Computed values

compound  space group  functional  enthalpy of formation [eV/atom]
LaFClI  No. 160  HSE06+D3(BJ)  -3.09
HfZr$_{2}$N  No. 194  r²SCAN  -0.98